First-principles data

With GGA-PBEsol, we obtain for Ni<sub>2</sub>Co<sub>2</sub>GeSi in #99 (fixed Pd<sub>2</sub>Ni<sub>2</sub>GeSi cell) (remark: without LO-TO splitting) a maximum zone-center phonon frequency (no LO-TO splitting) of 367 1/cm.